Computed values

| Compound | Symmetry | System | Functional | Remark | Result |
|---|---|---|---|---|---|
| intermediate of the gas-phase protolysis WH2Cp2 + PH3 → WH2(PH2)Cp + CpH | - | singlet, W–C not yet broken, W–P already formed, no other reacting bond present | r2SCAN-D4//ωB97X-D3(BJ) | not checked against measurements | ΔH(298 K) relative to separated reactants 116.0 kJ mol⁻¹ |
| a regular O atom near the interface of amorphous SiO2 on rutile SnO2(101) | - | 0.3 Å into the rutile SnO2 from interface 1, total charge +1, reaction: O-H → H on another O, sought towards the channel's middle | HSE06 | one path at one site in one model; the reactants have a lower arrangement; not checked against measurements | forward activation energy 0.37 eV; energy of the final state relative to the initial state -0.82 eV |
| first intermediate in the aqueous cleavage of the Si-N bond of Si(OSiH3)(NH2)2-NHSiH3 (a cluster model of silicon oxynitride) by H2F3⁻ | - | 3 further explicit waters, etchant at 1 mol/L, associative path; at this point: adduct | ωB97M-V/SMD//B3LYP-D4 | - | Wiberg bond order between the central Si and the leaving N 0.76; q_IAO(central Si) 1.80 e; IAO partial charge of the leaving nitrogen atom -1.18 e; Wiberg bond index (WBI) for the new Si-F bond 0.46 |
| Ge(111) with a monolayer of H (one on each outermost Ge atom) | - | etch step (*Ge)2Ge(OH)2 + H2O(g) + NH3(g) → (*Ge)Ge(OH)3 + *GeH + NH3(g) (H2O breaking the Ge-Ge back bond, with NH3 as the proton's relay; once the site has reacted with 1 H2O), 1.25 nm² surface cell | r2SCAN+rVV10 | the saddle covers only a later part of the step | lower limit on the imaginary-mode frequency ν_i at the saddle point 852 cm^-1 |
| hafnium(IV) carbide | Fm-3m | iridium diffusion via vacancies, Hf-site substitutional–vacancy pair, vacancy also on the Hf site | optB86b-vdW on r2SCAN geometries | not checked against measurements | solute–vacancy binding enthalpy at 0 K (positive when the pair is bound) 1.34 eV |
| amorphous indium gallium zinc oxide with an atomic ratio of In:Ga:Zn = 3:2:1 | - | O atom (bonded to 2 In and 1 Ga; 2.79 Å from the defect) at an O vacancy holding one H (charge +1; as H on metal; the missing O was bonded to 1 In and 2 Ga; nearest metals Ga at 1.7 Å, Ga at 2.1 Å, In at 2.5 Å, Ga at 3.0 Å and Zn at 3.6 Å) | HSE06 on r2SCAN geometries | such values missed their lab check; a learned potential made the glass | ¹⁷O NMR quadrupolar coupling parameter C_Q 5.89 MHz |
| gallium mononitride | - | K_Ga, charge -2, atom: N with 3 Ga at 1.85 to 1.86 Å and 1 K at 2.41 Å, 2.4 Å from the defect | r2SCAN ΔSCF | such values missed their lab check | N 1s core-electron binding energy shift (ΔCEBE) relative to the pristine lattice -2.08 eV; N 1s BE shift due to initial-state effects, relative to the perfect lattice -2.20 eV; final-state contribution to the N 1s core-level shift relative to the perfect crystal 0.12 eV |
| boron nitride | F-43m | C_B-C_B, charge +1, spin 1/2, about Cs symmetry, nucleus: B with 4 N at 1.54 to 1.60 Å, 2.55 Å from the atom with the most spin, mean of 2 alike | r2SCAN on HSE06 geometries | in a test radical the isotropic part was over 25% off the all-electron value | a_iso(¹¹B) 6.27 MHz; ¹¹B anisotropic hyperfine constant b (A∥ = a + 2b) 1.23 MHz |
| amorphous Ga2O3 (a-Ga2O3) | - | Ga atom (with a share of the trapped electrons; neighbours O at 1.95, 1.97 and 1.98 Å; nearest metal Ga at 2.47 Å; 2.58 Å from the defect) at interstitial H (charge -1; as a hydroxyl; nearest metals Ga at 2.4 Å, Ga at 2.4 Å, Ga at 2.6 Å, Ga at 2.6 Å and Ga at 2.6 Å) | HSE06 on r2SCAN geometries | such values missed their lab check; a learned potential made the glass; metals trap two of the electrons; includes a lasting rearrangement of the glass | C_Q(⁷¹Ga) -24.8 MHz; electric field gradient asymmetry parameter 0.44 |
| Si(111), with one OH on each top Si atom | - | reaction O-H* + Ti(NMe2)4 → O-Ti(NMe2)3* + HNMe2 (first ligand exchange), 1.15 nm² cell | r2SCAN+rVV10 | its k-points omit Γ, so the gap may be too wide | top of the slab's occupied states referenced to vacuum before the step -4.56 eV; pre-reaction slab LUMO (vs. vacuum) -3.25 eV; slab HOMO energy vs. vacuum after reaction (any gas-phase product removed) -4.19 eV; lowest unoccupied energy level of the product slab with respect to vacuum, without any gaseous by-product -2.89 eV |
| the aqueous cleavage of the Si-H bond of Si(SiH3)3-H (a cluster model of silicon) by F⁻ | - | 4 further explicit waters, etchant at 1 mol/L, associative path | ωB97M-V/SMD//B3LYP-D4 | this method missed its lab check | Gibbs free energy of activation ΔG‡ at 25 °C for the greatest climb from the reactants or any previously reached minimum 121.4 kJ mol⁻¹; log10 of the pseudo-first-order Eyring rate constant per bond in s⁻¹ at 25 °C and 1 mol/L etchant -8.5; log10 of the bimolecular Eyring rate constant per bond (L mol⁻¹ s⁻¹, 25 °C, dilute limit) -8.5 |
| In-Zn-O in the amorphous phase (In:Zn at. ratio 5:1) | - | In atom (with a share of the trapped electrons; neighbours O at 2.19, 2.24, 2.28 and 2.38 Å; nearest metal In at 2.81 Å; 2.91 Å from the defect) at interstitial H (charge -1; as a hydroxyl; nearest metals Zn at 2.4 Å, In at 2.6 Å, In at 2.9 Å, In at 3.0 Å and In at 3.0 Å) | LAK ΔSCF on r2SCAN geometries | not checked against measurements; a learned potential made the glass; the structure isn't a minimum in HSE06; it may ionize in a larger cell; metals trap two of the electrons, and in HSE06 such forms are almost never as stable as charge +1; includes a lasting rearrangement of the glass; without the cell's charged background, about 0.2 eV higher per unit of positive charge | ΔE_B(In 3d) with respect to the pristine-film In average 0.02 eV |
| HfO2 on SiO2/Si(001) | - | added O atom (bonded to 2 Si at 1.58 to 1.63 Å with an angle of 151°; 3.1 Å into the amorphous SiO2 from the SiO2/HfO2 interface nearest the channel's upper face) at interstitial O (charge -2; 3.1 Å into the amorphous SiO2 from the SiO2/HfO2 interface nearest the channel's upper face) in a stack | HSE06 ΔSCF | atoms' shifts narrowly missed their lab check; one small model of the interface; includes a wider rearrangement of the stack; atoms move off their sites | O 1s XPS peak shift on the binding-energy scale, measured from the mean position inside the defect-free amorphous SiO2 covering the top of the channel -0.44 eV |
| clean rutile GeO2(110) slab | - | ordered monolayer of the sulfonic acid C18H38O3S (R-SO3H → RSO3* + H*, R = octadecyl, H* on a surface anion), 4.2 molecules per square nanometre, with 3 in the computational cell | rev-vdW-DF2 | this kind of calculation missed its lab check; sensitive to the slab's thickness; such changes were mostly too negative; not every molecule is bonded to the surface; protons moved, so the layer isn't quite the equation's product | coating-induced work function change Δφ from the vacuum level shift under flat-band conditions -2.21 eV |
| In-Ga-O in the amorphous phase (In:Ga at. ratio 1:5) | - | O atom (bonded to 2 Ga; 3.19 Å from the defect) at interstitial H (charge -1; as a hydroxyl; nearest metals Ga at 2.3 Å, Ga at 2.5 Å, Ga at 2.6 Å, Ga at 2.7 Å and Ga at 2.7 Å) | r2SCAN | such values missed their lab check; a learned potential made the glass; metals trap two of the electrons, and in HSE06 such forms are almost never as stable as charge +1; includes a lasting rearrangement of the glass | ¹⁷O NMR quadrupolar coupling parameter C_Q 5.79 MHz; electric field gradient asymmetry parameter 0.79 |
| H2O2/F⁻-mediated oxidation of the Ge-Ge bond of GeH2(GeH3)-GeH3 (cluster model for Ge) in water | - | 1 mol dm⁻³ preassociated etchant, 3 further water molecules treated explicitly, oxidation in one elementary step | LC-ωPBE-D3(BJ)/SMD//B3LYP-D4 | this method missed its lab check; ωB97M-V's barriers for Ge and SiGe are far above those from measured etch rates | decadic logarithm of the Eyring–Polanyi rate per bond in s⁻¹ at 25 °C with the pre-formed etchant complex at 1 mol dm⁻³ -20.8 |
| In-Zn-O in the amorphous phase (In:Zn at. ratio 1:2) | - | O atom (bonded to 4 Zn; 2.85 Å from the defect) at an O vacancy with one H 2.5 Å away (charge -1; as H on metal; the missing O was bonded to 1 In and 3 Zn; the metals nearest to the vacant site are In at 1.6 Å, Zn at 1.8 Å, Zn at 1.8 Å, Zn at 2.1 Å and In at 3.4 Å) | LAK on r2SCAN geometries | such values missed their lab check; a learned potential made the glass; it may ionize in a larger cell; metals trap two of the electrons, and in HSE06 such forms are almost never as stable as charge +1; the sign means little, as η is near 1 | ¹⁷O NMR quadrupolar coupling parameter C_Q 1.12 MHz |
| the gas-phase dissociation ScH(NMe2)2 → ScH(NMe2) + NMe2 | - | - | ωB97M-V//ωB97X-D3(BJ) | not checked against measurements | ΔE_diss(0 K) 3.83 eV |
| (101)-oriented alpha-cristobalite SiO2 with 4.9 Q3 Si-OH surface sites per nm² | - | band of the O-H stretch of weakly hydrogen-bonded OH bonded to Si (the lower in wavenumber of 2 such; 4 modes per cell) at the reacting site after the step O-SiMe3* + BCl3 → O-BCl2* + SiMe3Cl (earlier: SiMe3(NMe2) binds at O-H and loses NMe2 as HNMe2), cell area 1.6 nm² | r2SCAN+rVV10 | not checked against measurements; the product may have lower forms | absolute IR intensity A per cell (E-field perpendicular to the surface) 140 km/mol |
| As vacancy near the heterointerface of In0.5Ga0.5P grown pseudomorphically on GaAs(001) | - | 7.7 Å into the GaAs from interface 1, at a site bonded to 4 Ga, Fermi level at the VBM of GaAs, against grey As | HISS | one site in one model; not checked against measurements | E_f (q = +3) 3.00 eV; E_f (q = +2) 3.27 eV; E_f (q = +1) 3.34 eV; E_f (q = 0) 4.34 eV; E_f (q = -1) 5.28 eV |
| Bi substituting for Cu at the Σ9 (221)[1-10] symmetric tilt grain boundary in fcc Cu | - | 0 K tensile test normal to the GB at fixed cross section, one Bi solute per 0.39 nm² of GB, bicrystal model with 80 sites, 5.1 Å smallest width and 12 Å GB spacing, elongation relative to the clean bicrystal, tension positive | r2SCAN | not fully relaxed | normal stress σ at a strain of 3% -1.4 GPa; normal stress σ at a strain of 15% 6.8 GPa; normal stress σ at a strain of 18% 7.0 GPa; normal stress σ at a strain of 21% 4.6 GPa |
| bare MgO(100) | - | C atom (in C4F5; bonded to 2 F and C) of reacted hexafluorobutadiene (split into C4F5 (on Mg and O) and F (on Mg)), coverage 0.71 per nm² | r2SCAN ΔSCF on r2SCAN+rVV10 geometries | not checked against measurements; other products may be lower | initial-state contribution to the C 1s core-level shift relative to C bonded to 2 F and C in gas-phase C4F6 -0.79 eV |
| H2(ads) → 2 H(ads) on Mo(110) covered with 3.6 PF3 nm⁻² | - | surface cell area 1.12 nm² | optB88-vdW//rev-vdW-DF2 | not checked against measurements; it may split as it lands | energy change of the surface reaction, each species adsorbed on its own -0.82 eV |
| aluminium nitride | - | Ga_Al-Y_Al, charge +1, spin 1/2, about C1 symmetry, nucleus: N with 4 Al at 1.85 to 1.91 Å, 2.79 Å from the atom with the most spin | PBEsol on HSE06 geometries | - | isotropic part of the nitrogen-14 hyperfine tensor 1.11 MHz; dipolar hyperfine coupling T of ¹⁴N (A∥ = A_iso + 2T) 3.45 MHz; quadrupolar coupling constant C_Q for nitrogen-14 0.14 MHz; net spin within the atom's Voronoi cell 0.065 electrons |